First-principles data

Within LDA, Ca2Si2As2PBr3 [Cm] (remark: doubtful: it includes the strain energy of another functional's geometry) is found to have a ΔE_mix vs. Cm Ca2Si2As3Br3 and Cm Ca2Si2P3Br3 of 1.126 meV atom⁻¹.